DFT results

crystal; symmetry; system; method; remark; result
rhombohedral F6RhZn; R-3, #148; -; HISS; -; volume 12.9 Å^3/atom
ZrTiFe4; F-43m; -; PBEsol; doubtful; B0 173 GPa
CaPbZr2O6; Imm2; -; SevenNet-l3i5 (machine-learned potential); -; volume 14.1 Å^3/atom
tetragonal Ba4Ge3O10; I4/mmm, #139; -1.5% axial strain in the [110] direction; LC-ωPBE; -; calculated band-gap energy 7.65 eV